Simulation summary

PET-MAD-S 1.6 (machine-learned potential) predicts that Ga6P5As in No. 156 has a formation energy of -0.5 eV/atom.

PBE predicts that WC-type NbN in No. 187 has a formation energy of -1.2 eV/atom. When NbN (phase not stated) is measured, the formation enthalpy is -59 kcal/mol (298 K).

SevenNet-l3i5 (machine-learned potential) predicts that CsLaIrO4 in I4mm has a shear modulus (Hill average) of 25.64 GPa, a Young's modulus (Hill average) of 71.43 GPa, an elastic constant C11 of 171.8 GPa, an elastic constant C12 of 47.37 GPa, an elastic constant C13 of 86.56 GPa and an elastic constant C33 of 260.9 GPa.

rev-vdW-DF2 predicts that CrSe2 in P63/mmc has an energy relative to the octahedral (1T) structure of -45.45 meV/atom.